When the reaction O-H* + GeCl4 → O-GeCl3* + HCl on methylated amorphous SiO2 with 2.8 Si-CH3/nm² and 1.4 OH/nm² (model of SiOCH) (1.45 nm² periodic slab, gas held at 10 Pa) is calculated with transition-state theory on optB88-vdW//r2SCAN+rVV10 (remark: not checked against measurements; one patch of a glass that a learned potential made; the slab may have a lower form), the activation energy from the local Arrhenius slope for gaseous product desorption at 250 °C is 0.27 eV and the log10 of the desorption rate constant of the gaseous product in s⁻¹ at 250 °C is 11.7.